Relaxed structures from a DFT study of an extra Cl atom in amorphous Ru37Ta37N26

They can include metastable forms, forms that only their symmetry keeps from distorting, and reference structures, such as a clean host or a free molecule. Many lattices were held, and may come from another functional. Learned potentials proposed many of the starting structures, and made any amorphous part.

A cell of the glass with one added Cl atom (1 Cl, 28 N, 40 Ru and 40 Ta atoms), relaxed in r2SCAN:
109
Lattice="11.3928 -0.431 -0.1906 -0.4366 11.1697 0.1315 -0.1935 0.1338 11.4215" pbc="T T T"
Ru 9.561 2.576 -0.073
Ru 6.863 1.885 0.03
N 9.238 4.631 0.033
Ta 2.641 2.273 0.223
N 9.835 10.455 0.362
Ta 10.603 8.421 0.493
Ru 4.138 8.762 0.587
N 1.186 9.888 0.728
Ta 11.199 1.026 0.945
N 7.362 9.384 1.025
Ru 0.494 3.804 1.573
Ru 6.154 4.497 1.565
N 10.083 6.712 1.558
Ru 5.654 10.711 1.644
Ru 2.952 10.952 1.648
Ru 4.944 2.002 1.716
Ru 8.149 7.476 1.672
Ru 3.437 4.145 1.819
Ta 9.191 4.743 2.056
Ru 3.028 6.797 2.127
Ru 5.648 7.047 2.102
Ta 8.233 1.548 2.155
Ta 0.562 6.202 2.229
Ta 8.953 10.036 2.278
Ta 1.527 8.938 2.543
N 10.901 9.219 2.657
Ru 2.072 1.889 2.787
N 10.213 0.717 2.88
N 7.621 -0.236 3.079
Ru 4.171 9.043 3.118
N 8.975 3.126 3.298
Ru 6.769 3.163 3.574
Ta 0.608 0.197 3.708
Ta 9.833 7.596 3.702
Ta 6.795 8.852 3.694
Ru 7.418 6.045 3.843
Ta 10.985 2.524 3.851
Ta 4.698 5.5 3.884
N 0.492 7.481 3.938
Ta 5.855 0.605 3.974
Ru 1.969 4.376 3.966
Ru 4.155 2.741 4.114
Ru 3.321 0.035 4.374
N 8.858 9.374 4.435
Ru 11.027 5.274 4.489
Ta 9.091 0.286 4.884
Ta 2.193 6.7 4.877
Ta 8.584 4.129 5.114
N -0.119 1.228 5.436
N 4.272 6.709 5.535
Ta 4.423 8.805 5.465
N 10.639 3.605 5.619
Cl 1.738 9.421 5.628
Ta 2.025 1.881 5.75
Ru 5.831 4.054 5.75
N 6.458 8.604 5.781
Ru 7.356 2.017 6.236
Ru 9.101 6.42 6.219
Ta 6.486 6.503 6.271
Ru 6.182 10.617 6.342
Ru 4.732 1.535 6.384
Ru 3.373 3.897 6.427
Ru 0.027 7.69 6.382
Ta 8.48 8.877 6.463
N 10.605 8.959 6.754
Ta 0.902 4.861 6.925
N 1.697 6.745 6.955
Ta -0.115 0.085 7.221
Ta 9.806 2.616 7.22
Ta 3.147 10.642 7.252
Ru 8.826 0.277 7.447
N 1.831 0.579 7.494
N 3.902 8.666 7.54
Ta 3.717 6.576 7.557
Ru 7.77 4.564 7.705
N 1.772 3.27 7.946
Ta 5.582 3.454 8.319
Ru 6.01 8.645 8.272
Ru 10.307 4.973 8.42
Ta 6.144 0.488 8.617
Ta 3.204 1.828 8.573
Ta 8.141 6.866 8.888
Ta -0.445 8.505 8.854
Ru 7.861 2.273 9.089
Ru 3.118 4.444 9.078
Ru 5.547 5.977 9.149
Ru 1.55 6.684 9.136
Ru 8.587 9.396 9.182
N 10.801 10.105 9.223
N 9.96 2.936 9.264
N 3.34 10.895 9.317
N 1.5 8.785 9.387
Ta 10.306 0.723 9.642
Ta 3.562 8.752 9.575
Ta 0.628 3.672 9.711
N 6.618 10.072 9.697
N 9.592 7.684 10.225
Ta 1.363 10.757 10.341
N 0.836 1.568 10.611
N 7.035 6.619 10.569
Ru 4.419 0.902 10.79
Ta 7.186 4.587 10.829
Ta 10.609 5.796 10.783
Ru 4.69 3.609 10.883
Ta 8.084 -0.045 11.044
Ta 6.269 8.438 10.96
Ru 1.76 5.307 11.344
Ta 4.063 6.205 11.296
Ru 1.367 8.041 11.377

A cell of the glass after its guest was taken out (28 N, 40 Ru and 40 Ta atoms), relaxed in r2SCAN:
108
Lattice="11.3928 -0.431 -0.1906 -0.4366 11.1697 0.1315 -0.1935 0.1338 11.4215" pbc="T T T"
Ru 9.561 2.558 -0.062
Ru 6.862 1.89 0.012
N 9.27 4.618 0.059
Ta 2.661 2.273 0.235
N 9.84 10.456 0.354
Ta 10.637 8.421 0.515
Ru 4.16 8.763 0.573
N 1.225 9.865 0.79
Ta 11.188 1.031 0.974
N 7.361 9.372 0.995
Ru 0.528 3.806 1.598
Ru 6.19 4.505 1.562
N 10.097 6.713 1.591
Ru 5.659 10.693 1.619
Ru 4.967 2.005 1.716
Ru 8.149 7.481 1.663
Ru 2.989 10.955 1.675
Ru 3.436 4.132 1.841
Ta 9.214 4.728 2.074
Ru 3.033 6.826 2.115
Ru 5.65 7.006 2.072
Ta 8.194 1.563 2.16
Ta 0.587 6.217 2.262
Ta 8.935 10.042 2.264
N 10.881 9.23 2.637
Ta 1.527 9 2.693
Ru 2.049 1.858 2.813
N 10.182 0.718 2.872
N 7.585 -0.233 3.066
Ru 4.16 9.019 3.132
N 8.953 3.127 3.328
Ru 6.749 3.177 3.624
Ta 9.825 7.601 3.674
Ta 6.778 8.855 3.701
Ta 0.592 0.162 3.783
Ru 7.437 6.063 3.843
Ta 5.762 0.566 3.932
Ta 10.964 2.534 3.859
Ta 4.726 5.468 3.887
Ru 1.958 4.341 3.992
N 0.512 7.526 4.017
Ru 4.163 2.734 4.127
N 8.841 9.389 4.417
Ru 11.045 5.299 4.505
Ru 2.748 11.027 4.555
Ta 9.043 0.31 4.872
Ta 2.265 6.709 4.854
Ta 8.593 4.176 5.145
N 11.222 0.843 5.265
Ta 4.421 8.788 5.475
N 10.648 3.635 5.631
N 4.32 6.688 5.55
Ta 1.979 1.844 5.72
Ru 5.794 4.06 5.808
N 6.488 8.605 5.813
Ru 7.338 2.029 6.247
Ta 6.538 6.505 6.244
Ru 0.18 7.867 6.184
Ru 9.215 6.473 6.297
Ru 6.181 10.627 6.301
Ru 4.71 1.499 6.387
Ta 8.504 8.884 6.444
Ru 3.331 3.857 6.464
N 10.678 8.997 6.663
N 1.715 6.801 6.925
Ta 0.879 4.939 6.969
Ta 3.043 10.645 7.143
Ta -0.119 0.099 7.208
Ta 9.823 2.575 7.189
Ru 8.806 0.265 7.433
N 1.794 0.617 7.496
N 3.835 8.697 7.503
Ta 3.718 6.595 7.569
Ru 7.79 4.539 7.706
N 1.749 3.31 7.949
Ru 5.999 8.661 8.229
Ta 5.582 3.408 8.347
Ru 10.285 4.888 8.496
Ta 6.127 0.454 8.592
Ta 3.169 1.821 8.57
Ta -0.446 8.5 8.761
Ta 8.182 6.869 8.869
Ru 7.878 2.235 9.082
Ru 3.121 4.454 9.093
Ru 5.576 5.943 9.116
Ru 1.552 6.701 9.139
Ru 8.62 9.402 9.135
N 9.973 2.858 9.243
N 10.798 10.083 9.206
N 3.27 10.915 9.288
N 1.476 8.783 9.411
Ta 3.535 8.818 9.553
Ta 10.319 0.702 9.657
Ta 0.638 3.661 9.732
N 6.628 10.052 9.671
N 9.629 7.683 10.228
Ta 1.35 10.733 10.396
N 7.04 6.608 10.536
N 0.852 1.559 10.618
Ru 4.41 0.897 10.769
Ta 7.229 4.58 10.806
Ta 10.606 5.825 10.768
Ru 4.7 3.631 10.896
Ta 6.262 8.427 10.93
Ta 8.078 -0.047 11.027
Ta 4.043 6.218 11.244
Ru 1.75 5.315 11.349
Ru 1.375 8.016 11.416

A cell of the glass with one added Cl atom (1 Cl, 28 N, 40 Ru and 40 Ta atoms), relaxed in r2SCAN:
109
Lattice="11.3928 -0.431 -0.1906 -0.4366 11.1697 0.1315 -0.1935 0.1338 11.4215" pbc="T T T"
Ru 9.545 2.535 -0.032
N 9.257 4.589 0.048
Ru 1.548 7.762 0.1
Ta 2.702 2.2 0.169
N 9.824 10.374 0.317
Ta 10.582 8.24 0.573
Ru 4.235 8.744 0.558
Cl 1.295 10.08 0.605
Ta 11.188 0.973 0.923
N 7.378 9.313 0.903
Ru 0.474 3.804 1.547
Ru 6.216 4.444 1.497
Ru 5.798 10.693 1.545
Ru 5.039 2.033 1.65
N 10.006 6.649 1.704
Ru 8.073 7.476 1.742
Ru 3.448 4.106 1.799
Ru 3.231 11.009 1.9
Ta 8.229 1.535 2.037
Ru 5.603 6.79 1.977
Ta 9.098 4.704 2.052
Ru 2.961 6.861 2.168
Ta 8.891 9.998 2.183
Ta 0.556 6.194 2.336
N 10.823 9.13 2.625
Ru 2.025 1.886 2.755
N 10.156 0.666 2.853
Ru 4.271 8.902 3.078
N 1.659 11.074 3.102
N 7.162 10.873 3.183
N 8.983 3.087 3.304
Ta 1.516 8.954 3.276
Ru 6.833 3.091 3.542
Ta 9.75 7.569 3.741
Ta 10.945 2.508 3.804
Ta 6.737 8.812 3.779
Ta 5.769 0.569 3.858
Ru 1.94 4.344 3.886
Ru 7.382 5.987 3.905
Ta 4.639 5.497 3.956
Ru 4.17 2.869 4.051
Ta -0.076 11.185 4.092
N 0.397 7.46 4.155
N 8.867 9.398 4.426
Ru 11.004 5.264 4.539
Ru 3.208 0.058 4.582
Ta 8.842 0.292 4.822
Ta 2.15 6.659 5.082
Ta 8.623 4.138 5.187
N 11.127 0.923 5.362
Ta 4.228 8.821 5.386
N 10.719 3.614 5.603
N 4.209 6.704 5.621
Ru 5.875 4.011 5.69
Ta 1.962 1.996 5.801
N 6.367 8.546 5.839
Ru 1.056 9.158 5.782
Ru 6.079 10.585 6.213
Ru 4.751 1.607 6.305
Ru 7.339 1.988 6.257
Ru 3.317 4.019 6.346
Ta 6.472 6.436 6.331
Ru 9.233 6.496 6.323
Ta 8.387 8.823 6.428
N 10.593 8.537 6.583
Ta 10.014 2.209 6.915
Ta 0.796 5.108 7.054
N 1.608 7.034 7.062
Ta 2.921 10.608 7.137
Ta -0.447 11.026 7.174
Ru 8.73 0.135 7.376
N 1.767 0.725 7.578
Ta 3.683 6.697 7.636
N 3.864 8.751 7.566
Ru 7.841 4.547 7.694
N 1.703 3.394 7.834
Ta 5.628 3.496 8.212
Ru 5.933 8.642 8.213
Ta 6.127 0.488 8.501
Ta 3.261 1.957 8.46
Ru 10.27 4.789 8.488
Ta -0.408 8.393 8.681
N 10.101 2.67 8.879
Ta 8.233 6.846 8.898
Ru 7.972 2.223 9.01
Ru 3.117 4.495 9.03
Ru 8.607 9.344 9.05
N 10.656 9.986 9.01
Ru 5.584 5.93 9.125
Ru 1.591 6.772 9.215
N 3.444 11.056 9.151
Ta 10.326 0.671 9.588
N 1.451 8.85 9.581
Ta 3.492 8.968 9.615
N 6.653 10.026 9.58
Ta 0.685 3.595 9.717
Ta 1.264 11.074 9.694
N 9.702 7.588 10.245
N 7.044 6.551 10.523
N 0.803 1.527 10.638
Ta 7.263 4.492 10.692
Ta 10.644 5.7 10.748
Ru 4.698 3.606 10.823
Ta 8.072 -0.089 10.923
Ru 4.369 0.613 10.861
Ta 6.265 8.386 10.856
Ta 3.977 6.225 11.169
Ru 6.645 1.962 11.317
Ru 1.726 5.222 11.335

A cell of the glass with one added Cl atom (1 Cl, 28 N, 40 Ru and 40 Ta atoms), relaxed in r2SCAN:
109
Lattice="11.2537 -0.0185 0.0531 -0.0198 11.4927 -0.0211 0.05 -0.0218 11.5057" pbc="T T T"
Ta 4.544 1.563 0.099
Ru 5.935 3.748 0.098
Ru 10.353 1.589 0.246
Ta 2.13 6.798 0.193
N 0.23 6.001 0.423
Ru 8.765 10.784 0.487
Ru 7.608 1.582 0.586
Ta 0.538 3.963 0.782
Ta 9.417 6.071 0.82
Ru 4.181 5.568 1.039
Ru 2.114 1.983 1.248
Ru 10.483 8.69 1.198
Ta 7.707 8.385 1.286
Ru 2.063 9.056 1.252
Ta 4.716 8.154 1.518
Ru 4.133 10.719 1.527
N 5.804 0.638 1.612
Ru 9.172 3.586 1.618
Ta 0.681 11.477 1.883
Ru 4.306 3.15 2.149
Ru 6.77 5.015 2.304
N 8.071 6.639 2.429
Ru 0.524 6.695 2.35
Ru 6.846 10.651 2.372
Ru 9.14 0.918 2.598
Ta 6.682 2.412 2.824
Ru 2.18 4.495 2.801
Ru 11.167 2.428 2.953
Ru 9.29 9.962 3.018
Ru 3.022 7.099 3.153
Ru 4.902 0.687 3.548
Ta 0.658 8.957 3.557
Ru 2.523 10.596 3.739
Ta 2.369 1.888 3.753
Ta 6.435 7.194 3.798
Ru 4.883 9.392 3.779
Ru 10.953 4.835 3.916
Ta 4.584 4.934 3.9
Ta 9.472 6.996 3.856
Ru 8.854 3.357 4.139
Ru 11.219 11.458 4.458
Ru 7.43 9.442 4.696
N 7.082 2.402 4.91
Ta 8.279 0.679 5.05
N 3.734 0.868 5.194
Ta 1.919 4.543 5.277
Ru 10.002 9.199 5.319
N 5.577 6.141 5.36
Ru 0.727 7.117 5.421
Ta 3.181 8.272 5.413
Ta 7.17 4.664 5.538
Ta 10.81 2.407 5.675
N 1.615 2.529 5.658
N 3.958 4.029 5.716
Ta 5.214 2.447 5.805
Ta 4.989 10.813 6.05
N 6.955 10.996 6.098
N 2.57 6.415 6.163
Ru 8.265 7.2 6.157
Ru 1.141 9.743 6.226
Ta 2.06 0.655 6.329
Ru 5.665 8.052 6.321
Ta 10.281 5.333 6.358
N 9.169 1.546 6.661
Ru 10.15 11.316 6.925
Ta 4.374 5.701 6.967
N 8.339 5.334 7.123
N 6.385 3.579 7.198
Ta 8.059 9.725 7.263
N 5.073 1.073 7.411
N 10.591 3.578 7.484
Ta 8.535 3.226 7.646
Ta 10.581 8.189 7.699
Cl 2.098 4.311 7.898
Ta 1.799 6.952 8.046
Ru 3.631 9.153 7.983
N 8.396 7.886 8.238
N 2.129 0.851 8.281
N 10.868 6.188 8.287
N 9.979 10.089 8.622
Ta 0.812 10.713 8.667
Ta 5.991 8.27 8.81
Ta 5.803 2.316 8.857
Ta 3.96 0 8.98
Ru 5.93 4.977 8.965
N 7.866 1.905 9.112
Ta 8.529 6.057 9.101
Ta 11.05 4.383 9.331
N 7.314 9.935 9.264
Ta 9.215 0.367 9.556
Ru 3.833 6.793 9.642
N 3.826 2.28 9.701
N 11.089 0.985 9.815
Ru 1.695 8.795 9.964
N 5.64 0.561 10.094
Ta 1.779 1.777 10.077
Ru 11.053 6.882 10.207
Ta 9.106 8.851 10.175
N 1.489 3.814 10.417
Ta 3.645 4.258 10.374
Ta 8.259 3.5 10.506
Ru 4.068 9.18 10.737
Ta 6.427 10.465 10.966
N 10.177 3.599 11.135
Ta 6.285 6.27 11.102
N 8.189 7.152 11.079
Ru 11.227 10.493 11.218
Ru 2.488 11.122 11.193
N 6.018 8.389 11.278

A cell of the glass with one added Cl atom (1 Cl, 28 N, 40 Ru and 40 Ta atoms), relaxed in r2SCAN:
109
Lattice="11.3825 -0.1614 0.2602 -0.1592 11.4603 0.1303 0.2565 0.1327 11.1428" pbc="T T T"
N 0.447 8.107 0.168
Ta 0.014 6.089 0.314
Ru 5.065 3.862 0.438
Ru 7.611 6.753 0.637
Ru 9.728 8.159 0.57
Ta 7.581 9.73 0.573
Ru 2.169 11.283 0.702
N 4.539 5.914 0.997
Ta 2.232 8.696 1.12
Ru 8.859 4.715 1.342
Ta 4.411 1.545 1.516
Ta 10.8 10.688 1.512
Ta 1.326 2.112 1.637
N 5.883 9.989 1.802
N 8.735 11.312 1.763
Ta 2.683 5.383 1.934
Ta 9.572 1.902 2.173
Ru 6.884 2.998 2.175
Ta 6.982 0.362 2.275
Ru 11.211 3.949 2.295
Ru 4.18 7.598 2.307
Ru -0.055 8.108 2.321
N 2.778 0.444 2.425
Ta 6.093 5.555 2.386
Ru 6.651 8.353 2.941
Ru 8.886 6.923 2.98
Ru 9.028 9.634 3.009
Ta 4.201 10.303 3.038
Ru 4.233 3.483 3.1
Ru 1.337 10.363 3.094
Ru 0.008 5.954 3.679
Ru 8.726 4.298 3.752
Ru 10.774 0.466 3.896
N 2.088 5.695 3.897
Ru 1.623 3.6 3.953
Ta 2.341 7.993 4.02
Ta 2.813 1.263 4.257
Ru 5.42 1.339 4.26
Ru 8.074 1.653 4.27
Ru 4.13 5.856 4.531
Ru 6.741 10.54 4.624
N 0.797 1.796 4.669
Ta 6.291 3.715 4.771
Ru 6.95 6.185 4.886
Ta 10.846 8.707 4.852
N 3.59 9.504 4.957
Ta 10.487 2.898 5.137
Ta 5.245 8.144 5.138
Ru 8.204 8.432 5.128
N 1.048 8.094 5.736
Ru 3.786 3.286 5.778
Ta 9.729 5.921 5.81
Ta 8.827 11.118 5.752
N 9.03 4.062 5.89
Ta 1.802 5.227 5.967
N 2.751 0.371 6.103
Ta 4.549 10.933 6.202
Ta 1.937 9.882 6.384
Ta 1.424 2.09 6.678
Ru 2.779 7.295 6.743
Ta 6.758 1.525 6.833
N 5.633 3.442 6.822
Cl 11.029 10.737 6.861
N 11.363 5.441 7.03
Ru 7.443 4.434 7.106
Ta 4.833 5.521 7.125
N 8.668 0.912 7.181
Ru 6.754 9.599 7.167
N 11.015 2.751 7.267
Ta 7.395 7.082 7.355
Ta 0.089 7.6 7.531
Ru 9.471 9.002 7.528
N 3.49 9.599 7.598
N 9.412 6.919 7.741
Ru 3.668 1.432 7.778
Ru 2.802 3.894 8.226
N 1.743 0.957 8.371
N 1.04 9.292 8.447
Ta 9.506 2.259 8.53
N 7.522 2.855 8.505
Ta 0.328 4.476 8.472
N 3.686 6.805 8.472
Ta 4.943 8.528 8.6
Ru 5.583 0.078 8.73
Ta 5.495 3.136 8.926
Ta 8.08 11.033 8.945
N 10.356 0.415 9.201
Ta 2.494 10.682 9.208
N 0.188 6.469 9.32
N 9.632 4.194 9.401
Ru 6.604 5.838 9.511
Ta 2.031 7.599 9.537
Ru 7.865 8.402 9.641
Ta 9.434 6.257 9.751
Ta 10.686 9.909 9.779
Ta 4.014 5.481 10.017
Ta 0.656 1.438 10.052
N 3.407 8.917 10.325
Ru 3.546 2.162 10.351
N 6.631 11.041 10.426
Ta 7.856 3.725 10.594
N 0.857 10.869 10.64
Ru 9.335 0.838 10.906
Ru 6.445 1.495 10.906
Ru 10.694 3.354 10.994
Ru 1.863 3.983 10.963
N 2.322 6.065 11.074
Ru 5.623 7.684 11.099
Ta 4.896 10.182 11.165

A cell of the glass after its guest was taken out (28 N, 40 Ru and 40 Ta atoms), relaxed in r2SCAN:
108
Lattice="11.3825 -0.1614 0.2602 -0.1592 11.4603 0.1303 0.2565 0.1327 11.1428" pbc="T T T"
N 0.423 8.106 0.187
Ta -0.013 6.093 0.313
Ru 5.11 3.86 0.44
Ru 7.609 6.747 0.64
Ru 9.712 8.178 0.562
Ta 7.62 9.793 0.562
Ru 2.189 11.275 0.708
N 4.519 5.887 1.001
Ta 2.228 8.698 1.104
Ru 8.843 4.715 1.332
Ta 4.456 1.542 1.517
Ta 10.828 10.688 1.519
Ta 1.345 2.115 1.635
N 5.919 9.993 1.794
N 8.809 11.314 1.789
Ta 2.667 5.38 1.931
Ta 9.601 1.879 2.172
Ru 6.919 2.966 2.184
Ta 7.031 0.34 2.323
Ru 11.191 3.928 2.318
Ru 4.165 7.615 2.309
Ru -0.057 8.105 2.309
N 2.796 0.469 2.424
Ta 6.079 5.563 2.39
Ru 6.649 8.357 2.94
Ru 8.886 6.918 2.984
Ru 9.041 9.599 3.015
Ta 4.234 10.307 3.029
Ru 4.264 3.49 3.109
Ru 1.363 10.379 3.097
Ru 8.739 4.297 3.743
Ru 0.017 5.967 3.658
Ru 1.65 3.611 3.924
N 2.082 5.702 3.896
Ta 2.331 8.029 4.028
Ru 10.884 0.308 4.103
Ta 2.849 1.301 4.245
Ru 5.467 1.34 4.268
Ru 8.157 1.622 4.293
Ru 4.119 5.874 4.522
N 0.829 1.817 4.669
Ru 6.787 10.554 4.698
Ta 6.331 3.706 4.778
Ru 6.93 6.186 4.899
Ta 10.823 8.788 4.878
N 3.533 9.54 4.94
Ta 10.47 2.853 5.123
Ta 5.233 8.16 5.131
Ru 8.202 8.419 5.133
N 1.055 8.15 5.743
Ru 3.796 3.297 5.787
Ta 9.724 5.912 5.798
N 9.033 4.05 5.879
Ta 8.987 11.035 5.885
Ta 1.829 5.232 5.974
N 2.723 0.385 6.063
Ta 4.499 10.923 6.175
Ta 1.778 9.974 6.476
Ta 1.391 2.061 6.668
Ru 2.796 7.341 6.728
Ta 6.747 1.512 6.831
N 5.645 3.449 6.818
N 11.393 5.468 7.005
Ru 7.455 4.436 7.114
Ta 4.827 5.529 7.125
N 8.674 0.939 7.164
Ru 6.722 9.622 7.18
N 11.01 2.773 7.253
Ta 7.395 7.101 7.364
Ta 0.068 7.644 7.501
Ru 9.405 9.006 7.536
N 3.41 9.588 7.56
N 9.404 6.859 7.698
Ru 3.637 1.393 7.772
Ru 2.775 3.865 8.231
N 1.683 0.859 8.301
Ta 9.503 2.279 8.523
N 7.512 2.853 8.505
Ta 0.318 4.489 8.455
N 3.669 6.785 8.472
N 1.022 9.3 8.459
Ta 4.887 8.544 8.56
Ru 5.57 0.074 8.726
Ta 5.471 3.116 8.911
Ta 8.108 11.053 8.915
N 10.359 0.451 9.194
Ta 2.508 10.666 9.239
N 0.169 6.479 9.304
N 9.624 4.214 9.384
Ru 6.581 5.845 9.492
Ta 2.01 7.575 9.527
Ta 9.423 6.28 9.718
Ru 7.823 8.41 9.66
Ta 10.679 9.938 9.708
Ta 0.68 1.442 10.032
Ta 3.988 5.447 10.021
N 3.41 8.885 10.319
Ru 3.549 2.178 10.377
N 6.627 11.01 10.388
Ta 7.838 3.723 10.572
N 0.853 10.876 10.64
Ru 9.342 0.852 10.91
Ru 6.461 1.466 10.904
Ru 10.673 3.365 10.989
Ru 1.824 3.981 10.965
N 2.301 6.062 11.073
Ru 5.601 7.645 11.102
Ta 4.921 10.137 11.171

A cell of the glass after its guest was taken out (28 N, 40 Ru and 40 Ta atoms), relaxed in r2SCAN:
108
Lattice="11.3825 -0.1614 0.2602 -0.1592 11.4603 0.1303 0.2565 0.1327 11.1428" pbc="T T T"
N 0.484 8.108 0.223
Ta 0.04 6.094 0.349
Ru 5.053 3.831 0.457
Ru 9.771 8.225 0.583
Ta 7.671 9.825 0.568
Ru 7.637 6.791 0.651
Ru 2.215 11.266 0.739
N 4.536 5.903 1.033
Ta 2.277 8.748 1.128
Ru 8.872 4.719 1.331
Ta 4.46 1.544 1.542
Ta 10.891 10.756 1.464
Ta 1.397 2.105 1.673
N 5.966 10.027 1.81
N 8.797 11.337 1.772
Ta 2.699 5.373 1.952
Ta 9.563 1.956 2.183
Ru 6.902 2.984 2.2
Ta 7.056 0.376 2.339
Ru 11.247 3.942 2.301
Ru 4.196 7.635 2.343
Ru -0.002 8.152 2.301
Ta 6.119 5.575 2.377
N 2.841 0.438 2.488
Ru 6.71 8.402 2.95
Ru 8.918 6.964 2.96
Ru 9.143 9.652 3.023
Ru 4.222 3.453 3.129
Ta 4.274 10.326 3.051
Ru 1.363 10.422 3.142
Ru 0.048 6.018 3.65
Ru 8.708 4.371 3.738
Ru 10.819 0.546 3.874
N 2.106 5.718 3.918
Ru 1.651 3.615 3.975
Ta 2.359 8.08 4.078
Ta 2.829 1.242 4.336
Ru 8.13 1.677 4.305
Ru 5.419 1.314 4.372
Ru 4.146 5.88 4.526
N 0.814 1.826 4.656
Ru 6.847 10.58 4.688
Ta 6.314 3.731 4.779
Ru 6.94 6.219 4.909
N 3.475 9.664 4.933
Ta 10.898 8.791 5.014
Ta 10.479 2.949 5.11
Ta 5.275 8.15 5.135
Ru 8.251 8.451 5.143
Ru 3.758 3.32 5.806
Ta 9.749 5.991 5.808
N 9.031 4.133 5.851
N 1.186 8.255 5.858
Ta 9.109 11.068 5.905
Ta 1.868 5.277 5.974
Ta 4.622 10.818 6.226
Ta 1.685 10.247 6.419
N 10.923 10.29 6.457
Ta 1.328 2.138 6.664
Ru 2.885 7.37 6.749
Ta 6.819 1.521 6.817
N 5.665 3.436 6.808
N 11.433 5.501 7.005
Ru 7.468 4.442 7.115
Ta 4.847 5.515 7.118
N 8.739 0.947 7.167
N 10.954 2.857 7.213
Ru 6.803 9.617 7.169
Ta 7.417 7.105 7.388
Ru 3.69 1.263 7.509
Ta 0.135 7.61 7.547
N 3.369 9.6 7.513
Ru 9.494 8.977 7.57
N 1.734 0.524 7.809
N 9.437 6.87 7.75
Ru 2.683 3.672 8.307
Ta 9.517 2.288 8.546
N 7.531 2.851 8.523
Ta 0.322 4.485 8.458
N 3.72 6.777 8.502
Ta 4.865 8.581 8.5
N 1.036 9.25 8.54
Ru 5.609 0.114 8.736
Ta 5.457 3.049 8.869
Ta 8.14 11.067 8.932
N 10.46 0.469 9.157
Ta 2.574 10.66 9.223
N 0.223 6.466 9.338
N 9.634 4.237 9.413
Ru 6.564 5.843 9.5
Ta 2.071 7.572 9.573
Ru 7.836 8.424 9.662
Ta 10.737 9.948 9.73
Ta 0.9 1.503 9.787
Ta 9.459 6.31 9.765
Ta 3.979 5.365 9.992
Ru 3.597 2.003 10.27
N 3.46 8.896 10.314
N 6.672 11.049 10.405
Ta 7.811 3.788 10.562
N 0.942 10.959 10.576
Ru 9.489 0.85 10.901
Ru 6.508 1.491 10.944
Ru 10.694 3.354 10.983
Ru 1.848 3.929 10.99
N 2.334 6.025 11.081
Ru 5.625 7.648 11.129
Ta 4.98 10.133 11.174

A cell of the glass after its guest was taken out (28 N, 40 Ru and 40 Ta atoms), relaxed in r2SCAN:
108
Lattice="11.3825 -0.1614 0.2602 -0.1592 11.4603 0.1303 0.2565 0.1327 11.1428" pbc="T T T"
N 0.433 8.103 0.175
Ta -0.011 6.101 0.323
Ru 5.105 3.844 0.43
Ru 9.705 8.163 0.57
Ta 7.654 9.798 0.563
Ru 7.589 6.734 0.654
Ru 2.189 11.257 0.747
N 4.511 5.866 1.013
Ta 2.234 8.709 1.091
Ru 8.847 4.71 1.333
Ta 4.467 1.535 1.513
Ta 10.833 10.712 1.53
Ta 1.329 2.11 1.645
N 5.968 9.987 1.782
N 8.836 11.331 1.802
Ta 2.681 5.365 1.934
Ta 9.611 1.896 2.153
Ru 6.93 2.955 2.167
Ta 7.052 0.336 2.317
Ru 11.2 3.94 2.329
Ru 4.173 7.644 2.339
Ru -0.049 8.177 2.3
N 2.783 0.532 2.418
Ta 6.059 5.564 2.396
Ru 6.678 8.353 2.942
Ru 8.911 6.931 2.977
Ru 9.051 9.618 3.032
Ru 4.278 3.487 3.105
Ta 4.267 10.253 3.057
Ru 1.504 10.331 3.204
Ru 0.025 5.999 3.65
Ru 8.725 4.3 3.745
Ru 1.648 3.62 3.941
N 2.087 5.677 3.901
Ta 2.3 7.934 4.002
Ru 10.907 0.243 4.137
Ta 2.86 1.339 4.238
Ru 5.464 1.336 4.223
Ru 8.155 1.605 4.296
Ru 4.14 5.843 4.531
N 0.828 1.817 4.669
N 3.034 9.797 4.718
Ru 6.696 10.536 4.707
Ta 6.339 3.683 4.784
Ru 6.934 6.195 4.91
Ta 10.799 8.781 4.891
Ta 10.453 2.826 5.108
Ru 8.214 8.437 5.143
Ta 5.346 8.064 5.185
Ru 3.805 3.309 5.791
Ta 9.73 5.915 5.799
N 1.056 8.181 5.756
N 9.049 4.053 5.874
Ta 8.985 11.027 5.877
Ta 1.86 5.24 5.99
N 2.729 0.45 6.074
Ta 4.467 10.939 6.175
Ta 1.721 10.043 6.447
Ta 1.386 2.072 6.668
Ru 2.854 7.411 6.684
Ta 6.744 1.495 6.828
N 5.658 3.436 6.816
N 11.416 5.477 6.993
Ru 7.461 4.436 7.115
Ta 4.828 5.526 7.147
N 8.675 0.924 7.167
Ru 6.718 9.619 7.178
N 11.001 2.774 7.252
Ta 7.415 7.096 7.391
Ta 0.083 7.64 7.505
N 3.389 9.597 7.483
Ru 9.405 8.987 7.558
N 9.421 6.842 7.699
Ru 3.643 1.388 7.765
Ru 2.767 3.864 8.234
N 1.69 0.859 8.304
Ta 0.314 4.491 8.448
Ta 9.504 2.273 8.522
N 7.513 2.84 8.506
N 3.656 6.786 8.461
Ta 4.868 8.552 8.53
N 1.027 9.3 8.467
Ru 5.572 0.045 8.725
Ta 5.466 3.101 8.906
Ta 8.127 11.035 8.911
N 10.372 0.438 9.19
Ta 2.514 10.661 9.238
N 0.171 6.475 9.308
N 9.619 4.218 9.386
Ru 6.571 5.837 9.496
Ta 2.01 7.568 9.529
Ta 9.423 6.298 9.729
Ru 7.788 8.405 9.679
Ta 10.692 9.922 9.732
Ta 0.676 1.437 10.042
Ta 3.984 5.449 10.028
N 3.428 8.889 10.304
Ru 3.55 2.145 10.372
N 6.644 11 10.379
Ta 7.833 3.732 10.561
N 0.868 10.876 10.649
Ru 9.351 0.84 10.903
Ru 6.467 1.458 10.901
Ru 10.67 3.369 10.989
Ru 1.82 3.966 10.972
N 2.296 6.05 11.08
Ru 5.561 7.63 11.098
Ta 4.943 10.137 11.175
